Computed values

r2SCAN predicts that an In atom (bonded to 5 O and 1 H; to 6 O without the defect; 2.12 Å from the defect) at an O vacancy holding one H (charge +1; as H on metal; the missing O was bonded to 3 In; nearest metals In at 1.9 Å, In at 2.1 Å, In at 2.1 Å, Zn at 3.2 Å and Zn at 3.4 Å) in low-density amorphous InGaZnO<sub>4</sub> (4.75 g/cm³) (remark: not checked against measurements; a learned potential made the glass; without the cell's charged background, about 0.2 eV higher per unit of positive charge; with the core hole its sign may differ) has an initial-state indium 1s core-electron binding energy minus its mean value in the film without defects of 0.60 eV and an initial-state contribution to the In 1s binding energy shift, referenced to the same atom with no defect present of 0.71 eV.
r2SCAN gives an In atom (bonded to 6 O; 3.71 Å from the defect) at an O vacancy holding one H (charge -1; as H on metal; the missing O was bonded to 3 In and 1 Zn; nearest metals In at 1.9 Å, In at 2.2 Å, In at 2.2 Å, In at 2.4 Å and Zn at 2.9 Å) in amorphous In-Ga-Zn-O (In:Ga:Zn = 4:2:3) (remark: not checked against measurements; a learned potential made the glass; it may ionize in a larger cell; metals trap two of the electrons, and in HSE06 such forms are almost never as stable as charge +1; without the cell's charged background, about 0.2 eV higher per unit of positive charge; with the core hole its sign may differ) an initial-state indium 1s core-electron binding energy minus its mean value in the film without defects of -0.35 eV and an initial-state contribution to the In 1s binding energy shift, referenced to the same atom with no defect present of 0.00 eV.
r2SCAN gives an In atom (bonded to 5 O; 3.23 Å from the defect) at an O vacancy holding one H (charge -1; as H on metal; the missing O was bonded to 2 In and 1 Zn; nearest metals Ga at 1.1 Å, Zn at 1.8 Å, Zn at 2.0 Å, In at 3.3 Å and Zn at 3.4 Å) in amorphous In-Ga-Zn oxide (In:Ga:Zn = 3:1:1) (remark: not checked against measurements; a learned potential made the glass; it may ionize in a larger cell; metals trap two of the electrons, and in HSE06 such forms are almost never as stable as charge +1; without the cell's charged background, about 0.2 eV higher per unit of positive charge; with the core hole its sign may differ) an initial-state indium 1s core-electron binding energy minus its mean value in the film without defects of 0.05 eV and an initial-state contribution to the In 1s binding energy shift, referenced to the same atom with no defect present of 0.27 eV.
r2SCAN gives an In atom (bonded to 6 O; 3.75 Å from the defect) at an O vacancy holding two H (charge 0; as two H on metals; the missing O was bonded to 2 In and 2 Ga; nearest metals Ga at 2.1 Å, In at 2.1 Å, Ga at 2.2 Å, In at 2.5 Å and Ga at 3.3 Å) in amorphous In-Ga oxide (In:Ga = 3:1) (remark: not checked against measurements; a learned potential made the glass; with the core hole its sign may differ) an initial-state indium 1s core-electron binding energy minus its mean value in the film without defects of -0.17 eV and an initial-state contribution to the In 1s binding energy shift, referenced to the same atom with no defect present of 0.04 eV.
r2SCAN gives an In atom (bonded to 5 O; 3.02 Å from the defect) at interstitial H (charge -1; as H on metal; nearest metals In at 1.8 Å, In at 2.0 Å, Ga at 2.8 Å, In at 3.0 Å and In at 3.6 Å) in amorphous oxide of In and Ga in the atomic ratio 1:2 (remark: not checked against measurements; a learned potential made the glass; usually not the lowest form at this charge; includes a lasting rearrangement of the glass; without the cell's charged background, about 0.2 eV higher per unit of positive charge; with the core hole its sign may differ) an initial-state indium 1s core-electron binding energy minus its mean value in the film without defects of -0.07 eV and an initial-state contribution to the In 1s binding energy shift, referenced to the same atom with no defect present of 0.07 eV.
r2SCAN predicts that an In atom (bonded to 5 O; to 6 O without the defect; 2.50 Å from the defect) at an O vacancy holding one H (charge +1; as H on metal; the missing O was bonded to 2 In, 1 Ga and 1 Zn; nearest metals Ga at 1.8 Å, In at 2.1 Å, Zn at 2.5 Å, In at 2.5 Å and In at 3.6 Å) in amorphous In-Ga-Zn-O (In:Ga:Zn = 2:3:1) (remark: not checked against measurements; a learned potential made the glass; without the cell's charged background, about 0.2 eV higher per unit of positive charge; with the core hole its sign may differ) has an initial-state indium 1s core-electron binding energy minus its mean value in the film without defects of 0.19 eV and an initial-state contribution to the In 1s binding energy shift, referenced to the same atom with no defect present of 0.30 eV.
r2SCAN gives an In atom (bonded to 6 O; 2.85 Å from the defect) at interstitial H (charge -1; as a hydroxyl; nearest metals Ga at 2.3 Å, In at 2.5 Å, In at 2.7 Å, In at 2.7 Å and In at 2.9 Å) in amorphous In-Ga oxide (In:Ga = 1:1) (remark: not checked against measurements; a learned potential made the glass; metals trap two of the electrons, and in HSE06 such forms are almost never as stable as charge +1; without the cell's charged background, about 0.2 eV higher per unit of positive charge; with the core hole its sign may differ) an initial-state indium 1s core-electron binding energy minus its mean value in the film without defects of -0.12 eV and an initial-state contribution to the In 1s binding energy shift, referenced to the same atom with no defect present of 0.08 eV.
r2SCAN predicts that an In atom (with a share of the trapped electrons; neighbours O at 2.10, 2.21, 2.26 and 2.60 Å; nearest metal In at 2.86 Å; 4.55 Å from the defect) at interstitial H (charge -1; as a hydroxyl; nearest metals Zn at 2.4 Å, Zn at 2.5 Å, In at 2.6 Å, In at 2.6 Å and In at 3.1 Å) in amorphous In-Ga-Zn-O (In:Ga:Zn = 5:1:6) (remark: not checked against measurements; a learned potential made the glass; it may ionize in a larger cell; metals trap two of the electrons, and in HSE06 such forms are almost never as stable as charge +1; includes a lasting rearrangement of the glass; without the cell's charged background, about 0.2 eV higher per unit of positive charge; with the core hole its sign may differ) has an initial-state indium 1s core-electron binding energy minus its mean value in the film without defects of 0.45 eV and an initial-state contribution to the In 1s binding energy shift, referenced to the same atom with no defect present of -0.08 eV.
r2SCAN predicts that an In atom (bonded to 5 O and 1 H; to 6 O without the defect; 1.98 Å from the defect) at an O vacancy holding one H (charge -1; as H on metal; the missing O was bonded to 2 In, 1 Ga and 1 Zn; nearest metals Ga at 2.0 Å, In at 2.2 Å, In at 2.2 Å, Zn at 2.3 Å and In at 3.4 Å) in amorphous In-Ga-Zn-O (In:Ga:Zn = 5:1:3) (remark: not checked against measurements; a learned potential made the glass; it may ionize in a larger cell; metals trap two of the electrons, and in HSE06 such forms are almost never as stable as charge +1; without the cell's charged background, about 0.2 eV higher per unit of positive charge; with the core hole its sign may differ) has an initial-state indium 1s core-electron binding energy minus its mean value in the film without defects of 0.34 eV and an initial-state contribution to the In 1s binding energy shift, referenced to the same atom with no defect present of 0.14 eV.
r2SCAN predicts that an In atom (bonded to 5 O; 3.40 Å from the defect) at an O vacancy holding two H (charge +2; as one H on metal and a hydroxyl; the missing O was bonded to 2 Ga and 1 Zn; nearest metals Ga at 1.8 Å, Zn at 1.9 Å, Ga at 2.0 Å, Ga at 3.2 Å and Ga at 3.4 Å) in amorphous In-Ga-Zn oxide (In:Ga:Zn = 1:1:4) (remark: not checked against measurements; a learned potential made the glass; without the cell's charged background, about 0.2 eV higher per unit of positive charge; with the core hole its sign may differ) has an initial-state indium 1s core-electron binding energy minus its mean value in the film without defects of 0.34 eV and an initial-state contribution to the In 1s binding energy shift, referenced to the same atom with no defect present of 0.20 eV.
r2SCAN predicts that an In atom (bonded to 5 O; 3.38 Å from the defect) at an O vacancy (charge +2; the missing O was bonded to 3 In and 1 Zn; nearest metals In at 2.4 Å, In at 2.4 Å, In at 2.4 Å, Zn at 2.9 Å and In at 3.2 Å) in amorphous In-Ga-Zn-O (In:Ga:Zn = 3:1:2) (remark: not checked against measurements; a learned potential made the glass; without the cell's charged background, about 0.2 eV higher per unit of positive charge; with the core hole its sign may differ) has an initial-state indium 1s core-electron binding energy minus its mean value in the film without defects of -0.10 eV and an initial-state contribution to the In 1s binding energy shift, referenced to the same atom with no defect present of 0.04 eV.
r2SCAN gives an In atom (neighbours O at 2.08, 2.14, 2.16, 2.24, 2.26 and 2.29 Å; nearest metal Ga at 2.99 Å; 2.6 Å from the defect) at interstitial H (charge +1; as a hydroxyl; nearest metals In at 2.6 Å, In at 2.7 Å, In at 2.7 Å, Ga at 2.9 Å and In at 3.0 Å) in amorphous In-Ga-Zn-O (In:Ga:Zn = 10:1:1) (remark: not checked against measurements; a learned potential made the glass; without the cell's charged background, about 0.2 eV higher per unit of positive charge; with the core hole its sign may differ) an initial-state indium 1s core-electron binding energy minus its mean value in the film without defects of 0.24 eV and an initial-state contribution to the In 1s binding energy shift, referenced to the same atom with no defect present of 0.48 eV.
r2SCAN predicts that an In atom (bonded to 5 O; 3.43 Å from the defect) at an O vacancy holding one H (charge -1; as H on metal; the missing O was bonded to 4 Zn; nearest metals Zn at 1.8 Å, Zn at 1.9 Å, Zn at 2.4 Å, Zn at 2.6 Å and Zn at 3.2 Å) in amorphous oxide of In and Zn in the atomic ratio 1:5 (remark: not checked against measurements; a learned potential made the glass; it may ionize in a larger cell; metals trap two of the electrons, and in HSE06 such forms are almost never as stable as charge +1; without the cell's charged background, about 0.2 eV higher per unit of positive charge; with the core hole its sign may differ) has an initial-state indium 1s core-electron binding energy minus its mean value in the film without defects of 0.49 eV and an initial-state contribution to the In 1s binding energy shift, referenced to the same atom with no defect present of 0.04 eV.
r2SCAN gives an In atom (bonded to 4 O; 3.46 Å from the defect) at an O vacancy holding one H (charge +1; as H on metal; the missing O was bonded to 1 In, 1 Ga and 1 Zn; nearest metals Ga at 1.8 Å, Zn at 1.9 Å, In at 2.2 Å, In at 3.5 Å and Ga at 3.5 Å) in amorphous In-Ga-Zn oxide (In:Ga:Zn = 2:1:2) (remark: not checked against measurements; a learned potential made the glass; without the cell's charged background, about 0.2 eV higher per unit of positive charge; with the core hole its sign may differ) an initial-state indium 1s core-electron binding energy minus its mean value in the film without defects of 0.00 eV and an initial-state contribution to the In 1s binding energy shift, referenced to the same atom with no defect present of 0.07 eV.
r2SCAN gives an In atom (bonded to 6 O; to 5 O without the defect; 2.73 Å from the defect) at interstitial H (charge +1; as a hydroxyl; nearest metals Ga at 2.4 Å, In at 2.7 Å, Ga at 2.8 Å, Ga at 3.0 Å and In at 3.2 Å) in amorphous oxide of In and Ga in the atomic ratio 2:1 (remark: not checked against measurements; a learned potential made the glass; without the cell's charged background, about 0.2 eV higher per unit of positive charge; with the core hole its sign may differ) an initial-state indium 1s core-electron binding energy minus its mean value in the film without defects of 0.42 eV and an initial-state contribution to the In 1s binding energy shift, referenced to the same atom with no defect present of 0.12 eV.
r2SCAN predicts that an In atom (with a share of the trapped electrons; neighbours O at 2.10, 2.19, 2.20 and 2.24 Å; nearest metal In at 2.99 Å; 2.86 Å from the defect) at interstitial H (charge -1; as a hydroxyl; nearest metals Ga at 2.3 Å, Zn at 2.5 Å, In at 2.7 Å, In at 2.8 Å and Zn at 2.8 Å) in amorphous In-Ga-Zn-O (In:Ga:Zn = 2:1:1) (remark: not checked against measurements; a learned potential made the glass; it may ionize in a larger cell; metals trap two of the electrons, and in HSE06 such forms are almost never as stable as charge +1; includes a lasting rearrangement of the glass; without the cell's charged background, about 0.2 eV higher per unit of positive charge; with the core hole its sign may differ) has an initial-state indium 1s core-electron binding energy minus its mean value in the film without defects of 0.27 eV and an initial-state contribution to the In 1s binding energy shift, referenced to the same atom with no defect present of -0.16 eV.